Calculated properties

Formula & Case & Functional & Shortest adsorbate-to-substrate C–Ir bond distance [angstrom] & Intra-adsorbate C–O bond length [angstrom] \\
\hline
CO adsorbed on Ir(211) precovered with 5.5 O per nm² & 1.09 nm² cell & rev-vdW-DF2 & 1.86 & 1.15 \\